Within LDA, WMoIrCu5 (space group Amm2) is found to have a density of states within about 0.4 eV of the Fermi level of 0.708 states/eV per atom. Within HSE06, a 2D sheet of SnPbSSe is found to have a computed band gap of 1.52 eV.